First-principles data

crystal	system	method	result
gaseous BiCl2I	-	PBE0-D3(BJ)	dipole moment 3.36 D; highest occupied molecular orbital eigenvalue, ε_HOMO -7.97 eV; computed HOMO–LUMO gap 5.35 eV; zero-point energy (ZPE) 6.7 kJ mol⁻¹; S°(298 K) 374 J/(mol K); harmonic vibrational frequency of the most intense IR band 325 cm⁻¹
gaseous Rh(CH2CHCH2)2(CH3O)	-	ωB97X-D3(BJ)	dipole moment 3.48 D
gaseous Mo(CO)5	-	PBE0-D3(BJ)	dipole moment 2.69 D; highest occupied molecular orbital eigenvalue, ε_HOMO -7.00 eV; computed HOMO–LUMO gap 3.77 eV; zero-point energy (ZPE) 109.0 kJ mol⁻¹; S°(298 K) 441 J/(mol K); harmonic vibrational frequency of the most intense IR band 2081 cm⁻¹
gaseous Nb(SiF2I)I4	-	ωB97X-D3(BJ)	dipole moment 1.03 D
gaseous Rh(CO)(NO)	name: carbonyl(nitrosyl)rhodium	ωB97M-V without VV10//ωB97X-D3(BJ)	dipole moment 2.22 D
gaseous Cu(acac)(C2H4)	name: (acetylacetonato)(ethylene)copper	ωB97M-V without VV10//ωB97X-D3(BJ)	dipole moment 0.25 D
an isolated pair of neutral Ni and Sb atoms	lowest electronic state found, positive if the Sb end is positive	scalar-relativistic r²SCAN	electric dipole moment μ(r = 2.2 Å) -2.12 D
gaseous WO(CH3)Cl3	-	ωB97X-D3(BJ)	dipole moment 1.66 D